Calculated properties

Compound  Symmetry  Case  Method  Calculated smallest direct gap [eV]
cubic Li3Bi  Fm-3m  +2.4% biaxial strain in the (001) plane, other dimensions held  PBE+D3(BJ)  1.139